Formula & Space group & Theory & Remark & Enthalpy of mixing ΔH_mix from the F-43m end members UPdAu4 and UPtAu4 [meV/atom] \\
\hline
Au16PtPd3U4 & P-43m & DFT-r2SCAN & doubtful: it includes the strain energy of another functional's geometry & -170.1 \\